Computed values

1. reduced-density amorphous InGaZnO4 (ρ = 5.53 g cm⁻³), In atom (neighbours O at 2.05, 2.07, 2.18, 2.19 and 2.32 Å; nearest metal Ga at 3.22 Å; 7.83 Å from the defect) at an O vacancy (charge +1; the missing O was bonded to 1 Ga and 2 Zn; nearest metals Ga at 1.8 Å, Zn at 1.9 Å, Zn at 2.2 Å, Zn at 3.2 Å and Zn at 3.5 Å): LAK on r²SCAN geometries (remark: not checked against measurements; a learned potential made the glass; the isotropic part lacks core polarization; this form is never the stable one in HSE06) isotropic part of the ¹¹⁵In hyperfine tensor 153 MHz, ¹¹⁵In A-tensor principal value (smallest by absolute value) 150 MHz, middle eigenvalue of the In-115 hyperfine matrix (ordered by magnitude) 150 MHz, ¹¹⁵In hyperfine interaction along the principal axis of strongest coupling 159 MHz